DFT results

## orthorhombic NiFeO(PO4) (Pnma, #62)
r²SCAN+U results
density: 4.33 g/cm³
energy above competing phases: -19 meV/atom

## monoclinic Pd2AuGaO5 (P2/m, #10)
r2SCAN meta-GGA results
density: 8.69 g/cm³
energy above competing phases: 83 meV/atom
cohesive energy: 4.00 eV/atom
states at Fermi level: 0.18 per eV per atom

## triclinic Cu2C3S3 (P-1, #2)
r2SCAN meta-GGA results
density: 3.65 g/cm³
energy above competing phases: 177 meV/atom
cohesive energy: 4.91 eV/atom
states at Fermi level: 0.14 per eV per atom

## tetragonal CaCdVO3Te (P4/nmm, #129)
r2SCAN meta-GGA results
density: 5.70 g/cm³
energy above competing phases: 355 meV/atom
cohesive energy: 4.63 eV/atom
states at Fermi level: 0.38 per eV per atom

## monoclinic AuCrF3 (Cm, #8)
r²SCAN+U results
density: 6.90 g/cm³
energy above competing phases: 72 meV/atom
states at Fermi level: 0.06 per eV per atom

## orthorhombic Ti2Pt3Ag (Pma2, #28)
r2SCAN meta-GGA results
density: 13.80 g/cm³
cohesive energy: 5.65 eV/atom
states at Fermi level: 0.371 per eV per atom

## hexagonal BaMoS3 (P-6, #174)
r2SCAN meta-GGA results
density: 3.95 g/cm³
energy above competing phases: 68 meV/atom
cohesive energy: 4.80 eV/atom

## orthorhombic Mg2CrO3(OH)2 (Pbcm, #57)
r²SCAN+rVV10 results
density: 3.33 g/cm³
cohesive energy: 4.72 eV/atom